Ba5ZnAl5 (P-6m2) | DFT-r2SCAN | plasma energy ħω_p 1.36 eV | Fermi velocity v_F (rms) 2.12 ×10⁵ m/s | product of electrical resistivity ρ and carrier mean free path λ 62.6 ×10⁻¹⁶ Ω m² | lowest plasma frequency ω_p 1.00 eV | largest principal value of ω_p 1.51 eV | resistivity × MFP along the best axis 54.3 ×10⁻¹⁶ Ω m²
Sc8GaS4 (I4/m) | DFT-r2SCAN | plasma energy ħω_p 2.00 eV | Fermi velocity v_F (rms) 2.63 ×10⁵ m/s | product of electrical resistivity ρ and carrier mean free path λ 35.1 ×10⁻¹⁶ Ω m² | lowest plasma frequency ω_p 1.78 eV | largest principal value of ω_p 2.39 eV | resistivity × MFP along the best axis 28.4 ×10⁻¹⁶ Ω m²
Sr2PdRhO6 (C2/m) | DFT-r2SCAN | plasma energy ħω_p 0.96 eV | Fermi velocity v_F (rms) 1.57 ×10⁵ m/s | product of electrical resistivity ρ and carrier mean free path λ 110 ×10⁻¹⁶ Ω m² | lowest plasma frequency ω_p 0.31 eV | largest principal value of ω_p 1.28 eV | resistivity × MFP along the best axis 73.0 ×10⁻¹⁶ Ω m²
Sc2Pd3Ga (P-3m1) | DFT-r2SCAN | plasma energy ħω_p 4.26 eV | Fermi velocity v_F (rms) 4.55 ×10⁵ m/s | product of electrical resistivity ρ and carrier mean free path λ 13.2 ×10⁻¹⁶ Ω m² | lowest plasma frequency ω_p 4.12 eV | largest principal value of ω_p 4.55 eV | resistivity × MFP along the best axis 11.9 ×10⁻¹⁶ Ω m²
ScMnAl (Amm2) | DFT-r2SCAN | plasma energy ħω_p 1.88 eV | Fermi velocity v_F (rms) 1.98 ×10⁵ m/s | product of electrical resistivity ρ and carrier mean free path λ 30.7 ×10⁻¹⁶ Ω m² | lowest plasma frequency ω_p 1.50 eV | largest principal value of ω_p 2.13 eV | resistivity × MFP along the best axis 25.3 ×10⁻¹⁶ Ω m²
MgPt2In3 (Pmc2_1) | DFT-r2SCAN | plasma energy ħω_p 4.06 eV | Fermi velocity v_F (rms) 7.11 ×10⁵ m/s | product of electrical resistivity ρ and carrier mean free path λ 22.5 ×10⁻¹⁶ Ω m² | lowest plasma frequency ω_p 3.00 eV | largest principal value of ω_p 5.12 eV | resistivity × MFP along the best axis 15.1 ×10⁻¹⁶ Ω m²
Ba2MgIn4Sn3 (P-4m2) | DFT-r2SCAN | plasma energy ħω_p 4.12 eV | Fermi velocity v_F (rms) 7.93 ×10⁵ m/s | product of electrical resistivity ρ and carrier mean free path λ 24.7 ×10⁻¹⁶ Ω m² | lowest plasma frequency ω_p 1.23 eV | largest principal value of ω_p 4.97 eV | resistivity × MFP along the best axis 17.3 ×10⁻¹⁶ Ω m²
V4WMn3 (P4/mmm) | DFT-r2SCAN | plasma energy ħω_p 3.41 eV | Fermi velocity v_F (rms) 3.78 ×10⁵ m/s | product of electrical resistivity ρ and carrier mean free path λ 18.1 ×10⁻¹⁶ Ω m² | lowest plasma frequency ω_p 0.69 eV | largest principal value of ω_p 4.15 eV | resistivity × MFP along the best axis 12.4 ×10⁻¹⁶ Ω m²
Cs3LiU2Se6 (C2/m) | r2SCAN+rVV10 | plasma energy ħω_p 0.38 eV | Fermi velocity v_F (rms) 1.10 ×10⁵ m/s | product of electrical resistivity ρ and carrier mean free path λ 402 ×10⁻¹⁶ Ω m² | lowest plasma frequency ω_p 0.06 eV | largest principal value of ω_p 0.56 eV | resistivity × MFP along the best axis 194 ×10⁻¹⁶ Ω m²
ZnGe13Si17P (P1) | DFT-r2SCAN | plasma energy ħω_p 1.92 eV | Fermi velocity v_F (rms) 4.52 ×10⁵ m/s | product of electrical resistivity ρ and carrier mean free path λ 64.4 ×10⁻¹⁶ Ω m² | lowest plasma frequency ω_p 1.60 eV | largest principal value of ω_p 2.17 eV | resistivity × MFP along the best axis 52.1 ×10⁻¹⁶ Ω m²
Pd7GeSb2 (I4/mmm) | DFT-r2SCAN | plasma energy ħω_p 3.79 eV | Fermi velocity v_F (rms) 6.57 ×10⁵ m/s | product of electrical resistivity ρ and carrier mean free path λ 23.8 ×10⁻¹⁶ Ω m² | lowest plasma frequency ω_p 3.76 eV | largest principal value of ω_p 3.81 eV | resistivity × MFP along the best axis 23.1 ×10⁻¹⁶ Ω m²
CaY7 (Fm-3m) | DFT-r2SCAN | plasma energy ħω_p 1.93 eV | Fermi velocity v_F (rms) 2.25 ×10⁵ m/s | product of electrical resistivity ρ and carrier mean free path λ 31.3 ×10⁻¹⁶ Ω m²
Na4Np3TaN8 (R-3m) | DFT-r2SCAN | plasma energy ħω_p 1.24 eV | Fermi velocity v_F (rms) 2.56 ×10⁵ m/s | product of electrical resistivity ρ and carrier mean free path λ 88.3 ×10⁻¹⁶ Ω m² | lowest plasma frequency ω_p 0.19 eV | largest principal value of ω_p 1.52 eV | resistivity × MFP along the best axis 59.5 ×10⁻¹⁶ Ω m²
Sr2Pt2Si (C2/c) | DFT-r2SCAN | plasma energy ħω_p 2.78 eV | Fermi velocity v_F (rms) 4.03 ×10⁵ m/s | product of electrical resistivity ρ and carrier mean free path λ 28.2 ×10⁻¹⁶ Ω m² | lowest plasma frequency ω_p 1.50 eV | largest principal value of ω_p 4.30 eV | resistivity × MFP along the best axis 12.8 ×10⁻¹⁶ Ω m²
Sr2NiPt3Si4 (P-4m2) | DFT-r2SCAN | plasma energy ħω_p 4.69 eV | Fermi velocity v_F (rms) 5.80 ×10⁵ m/s | product of electrical resistivity ρ and carrier mean free path λ 13.3 ×10⁻¹⁶ Ω m² | lowest plasma frequency ω_p 2.94 eV | largest principal value of ω_p 5.35 eV | resistivity × MFP along the best axis 9.90 ×10⁻¹⁶ Ω m²
Zr2MnRh (Fm-3m) | DFT-r2SCAN | plasma energy ħω_p 5.34 eV | Fermi velocity v_F (rms) 4.22 ×10⁵ m/s | product of electrical resistivity ρ and carrier mean free path λ 8.28 ×10⁻¹⁶ Ω m² | degree of transport spin polarisation 26 %
LaNi4Sb2 (P42/mnm) | DFT-r2SCAN | plasma energy ħω_p 2.92 eV | Fermi velocity v_F (rms) 2.66 ×10⁵ m/s | product of electrical resistivity ρ and carrier mean free path λ 16.2 ×10⁻¹⁶ Ω m² | lowest plasma frequency ω_p 2.77 eV | largest principal value of ω_p 3.20 eV | resistivity × MFP along the best axis 14.4 ×10⁻¹⁶ Ω m²
MgAg3Zn2 (Cmmm) | DFT-r2SCAN | plasma energy ħω_p 7.79 eV | Fermi velocity v_F (rms) 12.9 ×10⁵ m/s | product of electrical resistivity ρ and carrier mean free path λ 10.9 ×10⁻¹⁶ Ω m² | lowest plasma frequency ω_p 7.22 eV | largest principal value of ω_p 8.33 eV | resistivity × MFP along the best axis 9.69 ×10⁻¹⁶ Ω m²
Sc2CrFeSi2C (Cm) | DFT-r2SCAN | plasma energy ħω_p 2.10 eV | Fermi velocity v_F (rms) 2.36 ×10⁵ m/s | product of electrical resistivity ρ and carrier mean free path λ 28.1 ×10⁻¹⁶ Ω m² | lowest plasma frequency ω_p 1.32 eV | largest principal value of ω_p 2.76 eV | resistivity × MFP along the best axis 17.0 ×10⁻¹⁶ Ω m²
Sr2Pt4Al3Sn (P-4m2) | DFT-r2SCAN | plasma energy ħω_p 4.73 eV | Fermi velocity v_F (rms) 6.26 ×10⁵ m/s | product of electrical resistivity ρ and carrier mean free path λ 14.6 ×10⁻¹⁶ Ω m² | lowest plasma frequency ω_p 3.09 eV | largest principal value of ω_p 5.36 eV | resistivity × MFP along the best axis 11.4 ×10⁻¹⁶ Ω m²
La2Rh2Sn (C2/c) | DFT-r2SCAN | plasma energy ħω_p 2.45 eV | Fermi velocity v_F (rms) 2.85 ×10⁵ m/s | product of electrical resistivity ρ and carrier mean free path λ 25.0 ×10⁻¹⁶ Ω m² | lowest plasma frequency ω_p 2.33 eV | largest principal value of ω_p 2.68 eV | resistivity × MFP along the best axis 21.1 ×10⁻¹⁶ Ω m²
LaMg4Zn (P-62m) | DFT-r2SCAN | plasma energy ħω_p 2.93 eV | Fermi velocity v_F (rms) 4.68 ×10⁵ m/s | product of electrical resistivity ρ and carrier mean free path λ 28.3 ×10⁻¹⁶ Ω m² | lowest plasma frequency ω_p 1.92 eV | largest principal value of ω_p 4.29 eV | resistivity × MFP along the best axis 13.9 ×10⁻¹⁶ Ω m²
Th6Mn23 (Fm-3m) | DFT-r2SCAN | plasma energy ħω_p 2.06 eV | Fermi velocity v_F (rms) 2.31 ×10⁵ m/s | product of electrical resistivity ρ and carrier mean free path λ 29.4 ×10⁻¹⁶ Ω m² | degree of transport spin polarisation 6 %
Ca6YSe8 (Fm-3m) | r2SCAN+rVV10 | plasma energy ħω_p 1.48 eV | Fermi velocity v_F (rms) 2.15 ×10⁵ m/s | product of electrical resistivity ρ and carrier mean free path λ 51.6 ×10⁻¹⁶ Ω m²